DFT results

An ordered alloy with Be on 1 of 16 Si sites in Si in Fd-3m (neutral Si15Be cell of symmetry F-43m) was studied in DFT-r2SCAN, where its mean lattice constant a (of the host's cell) equals 5.404 Å and its volume change per Be atom (from the pure host) equals -6.4 Å³.
Ordered C-for-Al substitution (1 per 8 Al sites) in aluminum nitride AlN in P63mc, hexagonal (wurtzite-type, modeled with an uncharged Al7CN8 cell in space group P3m1) was studied in DFT-PBEsol, where its mean lattice constant a (of the host's cell) equals 3.072 Å and its mean lattice constant c (of the host's cell) equals 4.764 Å.
Ordered Al-for-Ga substitution (1 per 8 Ga sites) in gallium nitride GaN in P63mc, hexagonal (wurtzite-type, modeled with an uncharged Ga7AlN8 cell in space group P3m1) was studied in DFT-r2SCAN, where its mean lattice constant a (of the host's cell) equals 3.176 Å, its mean lattice constant c (of the host's cell) equals 5.168 Å and its volume change per Al atom (from the pure host) equals -2.1 Å³.
Ordered Ga-for-In substitution (1 per 4 In sites) in indium phosphide InP in F-43m, cubic (In3GaP4 (P-43m), uncharged cell) was studied in RPBE, where its mean lattice constant a (of the host's cell) equals 5.901 Å.
Ordered S-for-As substitution (1 per 8 As sites) in gallium arsenide GaAs in F-43m, cubic (Ga8As7S (F-43m), uncharged cell) was studied in DFT-PBEsol, where its mean lattice constant a (of the host's cell) equals 5.671 Å.
Within DFT-r2SCAN, ordered Ga-for-C substitution (1 per 16 C sites) in C in Fd-3m, cubic (C15Ga (F-43m), uncharged cell) is found to have a mean lattice constant a (of the host's cell) of 3.711 Å and a volume change per Ga atom (from the pure host) of 12.1 Å³.
Ordered B-for-Ge substitution (1 per 16 Ge sites) in Ge in Fd-3m, cubic (Ge15B (F-43m), uncharged cell) was studied in RPBE, where its mean lattice constant a (of the host's cell) equals 5.688 Å.